Computed values

1. Co3In2O8 (space group C2/m), neutral In vacancy, 26-atom cell: PBEsol density of states within about 0.4 eV of the Fermi level 0.560 states/eV per atom, spin polarisation near the Fermi level -50.43 %, net spin moment of the cell 4.964 μB, largest spin moment on one atom 0.648 μB
2. Mg5AgZn2 (space group Fmmm), Cu substituting for Zn, 1 in 8: HSEsol density of states within about 0.4 eV of the Fermi level 0.266 states/eV per atom
3. CoAl3 (space group Cmcm), neutral V_Al defect (13-fold site), 24 atoms per supercell: r2SCAN (remark: doubtful: a missing or small moment may come from starting with too little spin, or none) density of states within about 0.4 eV of the Fermi level 0.377 states/eV per atom
4. NiIn2Te4 (space group I-4): HSE06 density of states within about 0.4 eV of the Fermi level 0.606 states/eV per atom
5. VTaO4 (space group I-4m2), Ti_V defect, 1 out of 5: HSE06 density of states within about 0.4 eV of the Fermi level 0.084 states/eV per atom, spin polarisation near the Fermi level 54.64 %, net spin moment of the cell 8.642 μB, largest spin moment on one atom 1.757 μB
6. Ag2In (space group P-62m): LDA (remark: doubtful: the k-mesh, or the interpolation on it, may be too coarse) density of states within about 0.4 eV of the Fermi level 0.282 states/eV per atom
7. SrMg4La5 (space group P4/mmm), Y_La defect (8-fold site), 1 out of 20: r2SCAN density of states within about 0.4 eV of the Fermi level 1.108 states/eV per atom
8. Sc4TeSe (space group P2_1/m), Mo_Sc defect (11-fold site), 1 out of 16: HSE06 density of states within about 0.4 eV of the Fermi level 0.657 states/eV per atom
9. Y8NSe3S3 (space group R-3m): LDA density of states within about 0.4 eV of the Fermi level 0.410 states/eV per atom
10. ZrNb2Si2C5 (space group P3m1), Sn_C defect (next to 4 Nb), 1 out of 20: r2SCAN+SOC density of states within about 0.4 eV of the Fermi level 0.242 states/eV per atom
11. TiV2MoN4 (space group P3m1), neutral Vac_Mo defect, 32 atoms per supercell: HSE06 density of states within about 0.4 eV of the Fermi level 0.347 states/eV per atom
12. Ta12MoW5 (space group P-1), far pair: r2SCAN+SOC density of states within about 0.4 eV of the Fermi level 0.937 states/eV per atom